Calculated properties

[r²SCAN+rVV10] Na2Sr2N [P-3m1]: formation enthalpy = -0.42 eV/atom
[DFT (r2SCAN)] HgAlSbTe [Pmn21]: formation enthalpy = -0.26 eV/atom
[G0W0@r²SCAN] ZnCN2 [I-4m2], start: r²SCAN: min. Eg^dir (G0W0, r2SCAN start) = 5.72 eV, difference between the direct and fundamental band gaps (G0W0 from r2SCAN) = 0.62 eV
[Boltzmann equation in the hybrid HSE06, with Mg's mass set to 4] rock-salt magnesium sulfide [Fm-3m], temperature: 300, mass of: Mg, mass: 4.0: off-diagonal share of the phonon thermal conductivity at 300 K in an HSE06 BTE calculation with the mass of one atomic species changed = 0.50 %, Γ_4ph/Γ_total of heat-carrying modes (300 K, BTE, HSE06, modified mass for one element) = 18.5 %, MFP above which phonons carry half of the heat at 300 K (HSE06 Boltzmann transport, mass of one element altered) = 139.5 nm, lattice thermal conductivity along the a axis at 300 K from the Boltzmann transport equation using HSE06, with the mass of one element altered = 33.61 W m⁻¹ K⁻¹, κph,b (300 K, HSE06 BTE, modified mass for one atomic species) = 33.61 W m⁻¹ K⁻¹, lattice thermal conductivity along the c axis at 300 K (BTE, HSE06) with the atomic mass of one element altered = 33.61 W m⁻¹ K⁻¹